DFT results

Compound  Space group  Case  Functional  Remark  Calculated band gap [eV]
Sn₃Ge₇C₂  Cm  -  rSCAN  -  0.0
GeSn₂SiO₈  C2/m  -  r2SCAN  -  1.8
ScInN₂  P4/mmm  -  PW91  -  0.4
Hf2ZrVO8  Cmmm  -3.6% biaxial strain in the (001) plane  PBEsol  -  0.0
MoWS₃Te  P3m1  -  GW (G0W0 from LDA)  -  0.7
WSTe  -  two-dimensional crystal  r2SCAN  -  1.5
Al₂ZnLiBe₂  Pm  with the lattice vectors of Be₂CuZnAl₂  PBEsol  -  0.0
Sc₂SeTe₂  P6̄m2  (0001) biaxial strain, ε = +1%  RPBE  doubtful: so small a gap may close between the k-points  0.0
Li₂CsCl₃  Cmcm  -  PBEsol  -  5.5
CSiO₄  I4₁md  -  HSE06@PBE  -  7.1
AlGa₂As₂Sb  Cm  -  PBE  -  0.3
ScGa5N6  Cm  -  PBE  -  1.9